compound, symmetry, case, method, remark, result
lithium–zinc neutral-atom pair in isolation, -, energetically most favorable electronic state identified, scalar-relativistic r²SCAN, -, highest occupied molecular orbital energy at a separation of 0.3 Å -5.46 eV; highest occupied molecular orbital energy at a separation of 0.35 Å -5.40 eV; highest occupied molecular orbital energy at a separation of 0.4 Å -5.33 eV; highest occupied molecular orbital energy at a separation of 0.45 Å -5.23 eV; highest occupied molecular orbital energy at a separation of 0.5 Å -5.10 eV; highest occupied molecular orbital energy at a separation of 0.6 Å -4.57 eV
AlMe2Cl on the (110) face of bare GaAs, -, associative (non-dissociative) adsorption at 0.74 nm⁻², r²SCAN+rVV10, -, minimum Al-As distance between adsorbate Al and surface As 2.55 Å; minimum Cl-Ga distance between adsorbate Cl and surface Ga 2.45 Å; maximum adsorption-induced Al–Cl bond length change 0.174 Å; maximum adsorption-induced Al–C bond length change 0.032 Å
amorphous HfO2 with 6.7 OH per nm², -, "reaction [C6H5N]H* + Hf(OtBu)4 → [C6H5N]Hf(OtBu)3* + tBuOH (Hf(OtBu)4 = tetrakis(tert-butoxo)hafnium) at a full inhibitor layer of aniline (bound by aniline + OH* → C6H6N* + H2O; 4.2 per nm²), 1.19 nm² cell, gas at 10 Pa", transition-state theory on HSE06-D3(BJ)//r²SCAN+rVV10, "not checked against measurements; crowded by its periodic images; from a constrained structure, not a true saddle; one patch of a glass that a learned potential made; the products lie above the transition state; with estimated vibrations", "log10 of net reaction events per site per second at 150 °C, disregarding competing reactions -33.3; log10 of net reaction events per site per second at 250 °C, disregarding competing reactions -28.5; log10 of net reaction events per site per second at 350 °C, disregarding competing reactions -25.2"
4H-silicon carbide, -, "Ga_Si defect, 4H polytype, Si(h) site, q = -1, no phonon-carrier scattering, defect concentration 1×10²⁰ cm⁻³", r²SCAN + T-matrix and Boltzmann transport, this method missed its lab check on dopants that give free carriers; the defect's scattering is probably a little low, phonon thermal conductivity normal to the c-axis at room temperature 224 W m-1 K-1; lattice thermal conductivity along the c axis at room temperature 196 W m-1 K-1
gaseous SiHFBr2⁻, -, "doublet, anion of: dibromofluorosilane", ωB97X-D3(BJ), -, zero-point energy 0.341 eV; minimum harmonic frequency ω_min 102 cm⁻¹; highest harmonic frequency 2159 cm⁻¹
cubic silicon (Si), Fd-3m, under [210] uniaxial tensile stress, DFT-r2SCAN, on a k-mesh that may miss the band edges, calculated bandgap under a tensile strain of 12.5% 0.00 eV; calculated bandgap under a tensile strain of 15% 0.00 eV; calculated bandgap under a tensile strain of 17.5% 0.00 eV; calculated bandgap under a tensile strain of 20% 0.00 eV; calculated bandgap under a tensile strain of 22.5% 0.00 eV; calculated bandgap under a tensile strain of 25% 0.00 eV
SrTiO3-based perovskite alloy with 4 La on the Sr sublattice and 4 Al on the Ti sublattice per 8 formula units, -, "one quasi-random cell, stress-free, space group Cc", r²SCAN+rVV10, not checked against measurements, effective coordination number of La 10.9; maximum displacement of lanthanum atoms from their ideal sites 0.13 Å; average length of the bonds to titanium 1.939 Å; d_min of Ti bonds 1.904 Å; effective coordination number of Ti 6; maximum displacement of titanium atoms from their ideal sites 0.04 Å
InGaZnO4 quenched into the amorphous state at 3 K ps⁻¹, -, "O atom (bonded to 1 In and 2 Ga at 1.79 to 2.25 Å), non-defective cell, melt-quench realization 3", DFT-r2SCAN, such values missed their lab check; a learned potential made the glass, ¹⁷O C_Q 4.95 MHz; asymmetry parameter η of the electric field gradient tensor 0.80
bare RuAl(110), -, "surface Al atom (bonded to 6 Ru and 4 Al, and to As of the adsorbate; level with the adsorbate-free surface's top heavy atom) beside reacted AsH3 (split into AsH (on Al and Ru) and 2 × H (on Ru)), coverage 1.00 per nm²", r²SCAN ΔSCF on r²SCAN+rVV10 geometries, "its lab check passed, but had no case like this; its calibration, in a metal, may not carry over; other products may be lower", "Al 2p3/2 binding energy (referenced to the Fermi level, calibrated to one measured line) 72.04 eV"
L12 Al3Sc(111) / 4 atomic planes of W2N (fcc metal with ordered N in half of its octahedral holes)(001) / L12 Al3Sc(111) junction, -, "listed from the bottom up, matched at 3:5:3 surface cells, strained by up to 3.1%, close-packed rows parallel, the two leads twinned", DFT-r2SCAN, an idealized interface, net areal charge density σ_Bader of the lower Al3Sc 5.7 e/nm²; areal Bader charge density of the W2N -11.4 e/nm²; net Bader charge per unit area on the top Al3Sc 5.7 e/nm²
the reaction AlH(CH3)I* → AlHI* + CH3* on Al-terminated Al3Ti(110), -, -, optB88-vdW//rev-vdW-DF2, this method puts whole depositions too far uphill, ΔE_rxn (species adsorbed separately) 0.43 eV
a-InGaZnO (In:Ga:Zn = 5:1:6) with one O atom replaced by N, -, "O site with Ga–O = 1.82 Å, Zn–O = 1.85 Å and In–O = 2.06 Å before defect formation", HSE06 (relaxed in HSE06), "a learned potential made the glass; not checked against measurements, and a related check on crystals missed; one site in one model", correlation energy U -0.26 eV
rhombohedral Ca2Pd3Ge, R-3m, -, r²SCAN+SOC, not checked against measurements, "ρλ along the a axis at constant λ 27.5 ×10⁻¹⁶ Ω m²; (ρ₀λ)_c, constant mean free path 13.9 ×10⁻¹⁶ Ω m²; orientation-averaged ρ₀λ figure of merit in the constant-mean-free-path approximation 20.7 ×10⁻¹⁶ Ω m²"
R-type H-MoTe2 homobilayer with AbA BcB registry, -, "registry given bottom first, anions in caps, symmetric dual-gate FET doping, electronic T = 300 K, frozen ions", rev-vdW-DF2 with spin-orbit coupling, not checked against measurements, "layer-resolved carrier fraction (layer 1 from the bottom, n_e = 0.3×10¹³ cm⁻²) 0.61; layer-resolved carrier fraction (layer 2 from the bottom, n_e = 0.3×10¹³ cm⁻²) 0.39; layer-resolved carrier fraction (layer 1 from the bottom, n_e = 1×10¹³ cm⁻²) 0.60; layer-resolved carrier fraction (layer 2 from the bottom, n_e = 1×10¹³ cm⁻²) 0.40; layer-resolved carrier fraction (layer 1 from the bottom, n_e = 3×10¹³ cm⁻²) 0.58; layer-resolved carrier fraction (layer 2 from the bottom, n_e = 3×10¹³ cm⁻²) 0.42"
the gas-phase dissociation IrO3 → IrO2 + O, -, -, B2GP-PLYP-D3(BJ)//ωB97X-D3(BJ), not checked against measurements; spin-contaminated, D_0 3.61 eV
decomposition of chemisorbed or physisorbed AlF3 to surface-bound AlF2 and F on Al/Ni-terminated NiAl(110), -, -, optB88-vdW//rev-vdW-DF2, this method puts whole depositions too far uphill, ΔE_rxn (species adsorbed separately) 0.72 eV
Pt_3 cluster on the clean AlN(10-10) surface, -, unreacted on the surface, DFT-PBEsol, the same calculation in r2SCAN+rVV10 missed its lab check, energy of the heaped or upright form less the flat-lying form 0.83 eV
"dissociative (e,2e) reaction of gas-phase TaF4Cl leading to neutral TaF3Cl and the F⁺ ion", -, -, CCSD(T)//ωB97X-D3(BJ), not checked against measurements, reaction threshold energy from thermochemistry at 0 K 23.23 eV
gaseous SiCl2(NH3), -, name: amminedichlorosilicon, ωB97M-V//ωB97X-D3(BJ), -, energy change of the cation on relaxation from the neutral geometry -0.78 eV
a-In-Ga-O (cation ratio In:Ga = 3:1), -, "O atom (bonded to 3 In; 2.83 Å from the defect) at an O vacancy holding one H (charge +1; as H on metal; the missing O was bonded to 3 In and 1 Ga; nearest metals Ga at 1.7 Å, In at 2.2 Å, In at 2.5 Å, Ga at 3.3 Å and In at 3.4 Å)", DFT-r2SCAN, "not checked against measurements; a learned potential made the glass; without the cell's charged background, about 0.2 eV higher per unit of positive charge; with the core hole its sign may differ", initial-state oxygen 1s core-electron binding energy minus its mean value in the film without defects -0.06 eV; initial-state ΔBE(O 1s) vs. the same atom without the defect -0.14 eV
"methylated a-SiO2 representing SiOCH, with surface densities of 2.8 nm⁻² for Si-CH3 and 1.4 nm⁻² for OH", -, "reaction O-H* + Hf(NMe2)4 → O-Hf(NMe2)3* + HNMe2 (Hf(NMe2)4 = tetrakis(dimethylamido)hafnium) at a full inhibitor layer of acetic acid (bound by AcOH + OH* → C2H3O2* + H2O; 0.7 per nm²), in-plane cell area 1.45 nm²", rev-vdW-DF2//r²SCAN+rVV10, not checked against measurements; one patch of a glass that a learned potential made; the slab may have a lower form, "energy of the adsorbed products relative to the separated reactants -1.33 eV; overall reaction energy, separated reactants to separated products -0.70 eV"
amorphous In-Ga-Zn-O (In:Ga:Zn = 1:3:6), -, "O atom (bonded to 1 Ga and 2 Zn; 3.01 Å from the defect) at an O vacancy (charge +2; the missing O was bonded to 1 Ga and 3 Zn; nearest metals Ga at 2.1 Å, Zn at 2.4 Å, Zn at 2.4 Å, Zn at 2.6 Å and Zn at 2.9 Å)", DFT-r2SCAN, such values missed their lab check; a learned potential made the glass; includes a lasting rearrangement of the glass, ¹⁷O C_Q 4.85 MHz; asymmetry parameter η of the electric field gradient tensor 0.47
reaction Ta(N(CH3)2)3(NH2)* → Ta(N(CH3)2)3(NH)* + H* on N-terminated ε-TaN(10-11), -, -, harmonic transition-state theory on r²SCAN+rVV10//rev-vdW-DF2, the same calculation in rev-vdW-DF2 missed its lab check on barriers, "decadic logarithm of the forward rate coefficient in s⁻¹ at 200 °C 5.6; decadic logarithm of the forward rate coefficient in s⁻¹ at 300 °C 7.0; decadic logarithm of the forward rate coefficient in s⁻¹ at 400 °C 7.9; log10 of the reverse rate coefficient in s⁻¹ per surface site at 300 °C, for unit coverages of the reacting species -6.7"
gas-phase ion-pair formation e⁻ + SbH2Me → SbHMe⁺ + H⁻ + e⁻, -, -, r²SCAN-D4//ωB97X-D3(BJ), not checked against measurements, reaction threshold energy from thermochemistry at 0 K 10.22 eV